| Crystal | Symmetry | System | Method | Remark | Result |
|---|---|---|---|---|---|
| hydroxylated α-cristobalite SiO2(101) (single silanols, 4.9 OH/nm²) | - | band of the bend of CH bonded to two C (mixed with the rock of CH3 bonded to O; the 2nd highest in wavenumber of 7 such; 2 modes per cell) at the reacting site after the step O-H* + SiPh(OMe)3 → O-SiPh(OMe)2* + MeOH, 1.6 nm² supercell | rev-vdW-DF2 | such values missed their lab check in r2SCAN+rVV10; the product may have lower forms | intensity-weighted average harmonic wavenumber 1171 1/cm |
| clean (2 × 1) Si(001) surface | - | band of the Si-Si stretch of Si bonded to two Cl and two Si (mixed with the motion of the slab's own bonds; the lower in wavenumber of 2 such; one mode per cell) at the reacting site after the step SiCl2(g) → SiCl2* (at the two atoms of one dimer (bare Si and bare Si)), 2.4 nm² supercell | rev-vdW-DF2 | the product may have lower forms; less sure, as it couples to atoms that were held | harmonic vibrational wavenumber ν̃ 426 1/cm |
| beta-Si3N4 | P6_3/m | phosphorus–vacancy defect pair (P_Si–V_Si), charge -3, Cs symmetry, local vibrational mode: the 3rd highest of 3 found about its light atoms, mostly of atoms other than the defect's P, in a phonon gap | r2SCAN meta-GGA | its lab check passed, but had no case like this; further local modes may be missing; may lie within the host's longitudinal optical band | ω_harm 778 1/cm; ν̃_harm (¹⁴N → ¹⁵N at an N 1.72 Å from the defect P) 765 1/cm |
| gaseous InO(OH)⁺ | - | doublet, cation of: hydroxooxoindium | ωB97X-D3(BJ) | - | harmonic frequency ω_1 (of 6 modes, lowest first) 150 1/cm; harmonic frequency ω_2 (of 6 modes, lowest first) 159 1/cm; harmonic frequency ω_3 (of 6 modes, lowest first) 633 1/cm; harmonic frequency ω_4 (of 6 modes, lowest first) 753 1/cm; harmonic frequency ω_5 (of 6 modes, lowest first) 883 1/cm; harmonic frequency ω_6 (of 6 modes, lowest first) 3810 1/cm |
| hydroxylated monoclinic HfO2(-111) with terminal and bridging OH densities of 2.3 and 2.3 nm⁻² respectively | - | band of the Hf-O stretch of OH bonded to Hf (one mode per cell) at the reacting site before the step (O)2HfCl2* + H2O → (O)2HfCl(OH)* + HCl (earlier: HfCl4 binds at O-H and loses Cl as HCl, then the grafted group loses Cl as HCl to another O-H), 1.3 nm² supercell | DFT (PBEsol) | such values missed their lab check in r2SCAN+rVV10 | harmonic vibrational wavenumber ν̃ 556 1/cm |
| 2×1-reconstructed (100) face of germanium with each row consisting of identically oriented OH–Ge–Ge–H dimers | - | band of the O-H stretch of OH bonded to Ge (4 modes per cell) at the reacting site before the step O-H* + SiMe3(NMe2) → O-SiMe3* + HNMe2, 1.3 nm² supercell | rev-vdW-DF2 | - | intensity-weighted average harmonic wavenumber 3622 1/cm |
| 4H-SiC(0001) surface with each topmost Si atom terminated by one OH group | - | band of the Si-C stretch of CH3 bonded to Si (mixed with the rock of CH3 bonded to Si; 2 modes per cell) at the reacting site after the step O-H* + SiMe3(NMe2) → O-SiMe3* + HNMe2, 1.0 nm² supercell | DFT (PBEsol) | an idealized termination; the product may have lower forms | intensity-weighted average harmonic wavenumber 657 1/cm |
| α-Al2O3 | - | carbon–hydrogen defect pair (C_Al–H_i), charge 0, C3 symmetry, local vibrational mode: the highest of 4, mainly a stretch of C-H | PBEsol at r²SCAN's lattice | - | ω_harm 3505 1/cm |
| rutile SnO2 | P42/mnm | vacancy of O next to interstitial H, charge +1, C2v symmetry, local vibrational mode: the highest of 3 | RPBE at r²SCAN's lattice | the H fills the vacancy | ω_harm 1109 1/cm |
| InGaZnO4 | P2/m | aluminum–silicon defect pair (Al_Ga–Si_Ga), Ga and Zn ordered in rows, charge +1, C1 but nearly Cs symmetry, local vibrational mode: the 2nd highest of 6 | HSE06 at r²SCAN's lattice | its lab check passed, but had no case like this | ω_harm 858 1/cm |
| ordered Hf0.5Zr0.5O2 | Pc | tantalum–hydrogen defect pair (Ta_Hf–H_i), polar orthorhombic phase, Hf and Zr in alternate (001) planes, charge 0, C1 symmetry, local vibrational mode: the highest of 3, mainly a stretch of Ta-H | RPBE at r²SCAN's lattice | - | ω_harm 1732 1/cm |
| wurtzite GaN | P6_3mc | boron–magnesium defect pair (B_Ga–Mg_Ga), charge -1, C1 symmetry, local vibrational mode: the 3rd highest of 8 | RPBE at r²SCAN's lattice | may lie within the host's longitudinal optical band | ω_harm 743 1/cm |
| cubic BAs | F-43m | interstitial H next to interstitial H, charge 0, C3v symmetry, local vibrational mode: the 3rd highest of 6, a bend or wag of H across its bond to B, 2-fold degenerate | PBEsol at r²SCAN's lattice | the cell may be too small | vibrational wavenumber in the harmonic approximation using a cell with 64 sites and a single k point 1049 1/cm |
| gaseous GeBr2⁻ | - | doublet, anion of: dibromogermylene | ωB97X-D3(BJ) | - | harmonic frequency ω_1 (of 3 modes, lowest first) 82 1/cm; harmonic frequency ω_2 (of 3 modes, lowest first) 219 1/cm; harmonic frequency ω_3 (of 3 modes, lowest first) 241 1/cm |
| clean Si0.5Ge0.5(001)-2×1 | - | band of the Si-Si stretch of SiH bonded to two Cl and Si (mixed with the motion of the slab's own bonds; symmetric Si-Cl stretch of Cl bonded to Si; one mode per cell) at the reacting site after the step SiH2Cl2(g) → SiHCl2* + H* (at the two atoms of one dimer (bare Si and bare Si)), 2.5 nm² supercell | rev-vdW-DF2 | the product may have lower forms | harmonic vibrational wavenumber ν̃ 430 1/cm |